{"compound": "SrMg5Zn2", "space_group": "Immm", "method": "AM05", "mean density of states in a window of roughly ±0.4 eV centred on E_F [states/eV per atom]": 0.470}
{"compound": "In3Bi3Se8", "space_group": "R-3m, rhombohedral", "system": "substitutional germanium impurity at the bismuth site, site fraction 1/6", "method": "DFT (LDA)", "mean density of states in a window of roughly ±0.4 eV centred on E_F [states/eV per atom]": 0.208}
{"compound": "tetragonal Fe2B", "system": "substitutional lead impurity at the iron site, site fraction 1/16", "method": "hybrid DFT (HSE06)", "mean density of states in a window of roughly ±0.4 eV centred on E_F [states/eV per atom]": 0.277, "spin polarization near E_F [%]": -25.08, "net μ_spin per cell [Bohr magnetons]": 39.57, "maximum site-projected spin moment [Bohr magnetons]": 3.012}
{"compound": "Hf3Zr3VBi2", "space_group": "P31m, trigonal", "system": "substitutional titanium impurity at the zirconium site, site fraction 1/9", "method": "mBEEF", "remark": "doubtful: the cells may differ in a second way, such as a distortion that only some of them made, so their differences needn't come from the stated change", "mean density of states in a window of roughly ±0.4 eV centred on E_F [states/eV per atom]": 0.790}
{"compound": "TiVN", "space_group": "P4/nmm, tetragonal", "method": "DFT-PBEsol", "mean density of states in a window of roughly ±0.4 eV centred on E_F [states/eV per atom]": 0.497}
{"compound": "Ti5Al11", "space_group": "P4mm, tetragonal", "system": "neutral titanium-site vacancy (site 4 of 5), calculated in a cell of 32 atoms", "method": "optB86b-vdW", "mean density of states in a window of roughly ±0.4 eV centred on E_F [states/eV per atom]": 0.469}
{"compound": "Sc4RuAg", "space_group": "P4/mmm, tetragonal", "method": "DFT (r2SCAN)", "mean density of states in a window of roughly ±0.4 eV centred on E_F [states/eV per atom]": 1.091}
{"compound": "La2Y3PdPt", "space_group": "P-1, triclinic", "method": "OFR2", "mean density of states in a window of roughly ±0.4 eV centred on E_F [states/eV per atom]": 1.165}